DFT results

Y2ScRu (space group Pnma) by r2SCAN => formation energy per atom -0.32 eV atom⁻¹